[r²SCAN] TbHoSi2O7 (C2): formation energy = -3.5 eV per atom
[r2SCAN+rVV10] Rb2BeSe2 (Ibam): formation energy = -1.2 eV per atom